DFT results

| compound | symmetry | functional | remark | mixing energy relative to Zr3GeO8 and Sn3GeO8 in the I-42m structure [meV atom⁻¹] |
|---|---|---|---|---|
| GeO8SnZr2 | I-42m | revPBE | doubtful: the cell and its end members may not have kept one structure | 12.15 |
| GeO8Sn2Zr | I-4 | MACE-MPA-0 (machine-learned potential) | doubtful: the cell and its end members may not have kept one structure | 13.08 |